Computed values

| Compound | Space group | Case | Method | Remark | Result |
|---|---|---|---|---|---|
| AlHf3C2 MAX phase | - | point defect V_Hf^0 (3-fold site), supercell size: 36 atoms | v2-sregTM | - | density of states within about 0.4 eV of the Fermi level 0.293 states/eV per atom |
| MgYAu4Zn2 | R-3m | - | MACE-MPA-0 (machine-learned potential) | - | shear modulus (Hill average) 17.40 GPa; Young's modulus (Hill average) 48.30 GPa; elastic constant C11 130.0 GPa; elastic constant C12 74.33 GPa; elastic constant C13 64.04 GPa; elastic constant C33 63.13 GPa |
| W3TaB4 | Cm, #8 | - | RPA@r2SCAN | - | formation energy -0.48 eV per atom |
| AlGa2N2P | P6_3mc, #186 | point defect Sb_P, 1/6 substitution | HISS | - | density of states within about 0.4 eV of the Fermi level 0.029 states/eV per atom |
| MnPd2O6 | P-31m | sheet, 1 layer | rVV10 | - | hole mass (harmonic mean over directions) 6.185 m_e; largest spin moment on one atom 2.543 μB |
| Cd6Zn2S2AsSe5 | Pm | close pair | WC | - | calculated gap between filled and empty levels 0.000 eV |
| GaCuSr2(11-20) slab | R3m, #160 | t_film = 4.3 Å | WC | doubtful | work function 1.96 eV |
| AlRbSbH | R3m, #160 | point defect V_H^0, supercell size: 32 atoms | r²SCAN | - | net spin moment of the cell 1 μB; largest spin moment on one atom 0.213 μB |